DFT results

NaAu3TiS4 in P-43m by evGW0@PBEsol => calculated E_g^dir 1.104 eV
Ba4SiGeS4Se4 in Pm, +1.5% uniaxial strain along [010], other dimensions held by DD-RSH-CAM => calculated E_g^dir 3.908 eV
Na2AsH in I4mm by r²SCAN => calculated E_g^dir 1.505 eV
BeCd3Te4 in I-42m by evGW0@PBEsol => calculated E_g^dir 1.976 eV
MgGeP2O8 in C2/m by B3PW91 => calculated E_g^dir 5.868 eV
In2PAs in P-4m2 by GGA-PBEsol (remark: doubtful: the gap is so narrow that the bands may be crossed or inverted) => calculated E_g^dir 0.054 eV
PbZnO3 in R-3 by GW (G0W0@HSE06) => calculated E_g^dir 1.518 eV
ScIn2AlN4 in Cmmm, -1% uniaxial strain along [001] by GGA-PBEsol => calculated E_g^dir 1.159 eV